r2SCAN-L run on tetragonal PdRuSi2Zr [I-4m2] finished: formation enthalpy = -0.7 eV/atom
SOGGA run on cubic BeMg3Se4 [P-43m] finished: mean electronic dielectric constant ε_∞ = 5.212, polarization-averaged long-wavelength refractive index = 2.283, extraordinary minus ordinary refractive index = 0.000
r²SCAN run on LiPd2Sn [Fm-3m], on the lattice of ZrPd2Sn finished: calculated energy gap = 0.0 eV
PBEsol+D3(BJ) run on orthorhombic Cd2Hg2SeTe3 [Fmm2] (remark: doubtful: it includes the strain energy of another functional's geometry) finished: formation enthalpy = -0.2 eV/atom
PET-OMat-S+D3(BJ) (machine-learned potential) run on orthorhombic AsIn4PSb2 [Pmm2], +1% biaxial strain in the (001) plane finished: volume per atom = 31 A^3/atom
HSE run on tetragonal AgIn2PSe2 [I-4m2], -1% biaxial strain in the (001) plane finished: relative change in the (001) interplanar spacing = 1.231 %
HSE12s run on Co2LiSn [Fm-3m] finished: calculated energy gap = 0.0 eV
r²SCAN run on tetragonal As2Ga4GeSe [I-42m] finished: volume per atom = 23 A^3/atom